PET-OMat-S (machine-learned potential) run on S₅Se₃Ta₂W₂ [Cm, monoclinic], neutral vacant selenium site (site 3 of 3), relative to the pure elements, supercell of 24 atoms (remark: doubtful: it includes the strain energy of another functional's geometry) finished: formation energy = 2.51 eV
r2SCAN meta-GGA run on AlGa₂InO₆ [R3, rhombohedral], neutral vacant aluminum site, relative to the pure elements, supercell of 40 atoms finished: formation energy = 13.47 eV
PET-OMat-S (machine-learned potential) run on carbon [Fmmm, orthorhombic], neutral hydrogen at an interstitial site, relative to the pure elements, supercell of 24 atoms (remark: doubtful: it includes the strain energy of another functional's geometry) finished: formation energy = 1.14 eV
PBE+D3(BJ) run on CuGaO2 [Pna21], neutral O vacancy (site 1 of 2), 32-atom cell, from the pure elements (remark: doubtful: it includes the strain energy of another functional's geometry) finished: formation energy = 2.15 eV
optB88-vdW run on WMo3S8 [Pmm2], neutral W-on-Mo antisite (site 1 of 3), 24-atom cell, from the pure elements (remark: doubtful: it includes the strain energy of another functional's geometry) finished: formation energy = 0.11 eV
DFT (PBEsol) run on CoNiSi₃V [R3m, rhombohedral], neutral silicon-on-cobalt antisite defect (next to 7 Si and 1 V), relative to the pure elements, supercell of 36 atoms finished: formation energy = 2.53 eV
rSCAN run on NbS₈SnW₂ [P6̄m2, hexagonal], neutral vacant tungsten site, relative to the pure elements, supercell of 36 atoms (remark: doubtful: it includes the strain energy of another functional's geometry) finished: formation energy = 5.15 eV
DFT (PBEsol) run on N₃Nb₂Ta [P6̄m2, hexagonal], neutral oxygen at an interstitial site, 24-atom supercell at +1.5% equibiaxial strain parallel to (0001), pure elements as reservoirs finished: formation energy = 0.10 eV